Simulation summary

Experiment gives V2O5 (Pmmn) a density of 3.357 g/cm³ (rhombic, 291 K) and a cohesive energy of 5.68 eV per atom (atomization enthalpy at 298 K, from measured heats, thermochemical cycle). With r2SCAN+rVV10, we obtain for alpha-vanadia a ρ of 3.50 g/cm^3, a formation energy with respect to competing phases of 13 meV per atom and an atomisation energy per atom of 5.94 eV per atom.